First-principles data

Q: What does PBE give for Al3PAs2 [Imm2]?
A: The formation energy is -0.5 eV per atom.

Q: What does PBE give for a sheet of FeScO2Cl2 (remark: not the ground state)?
A: The magnetic moment is 0.8 μB per atom.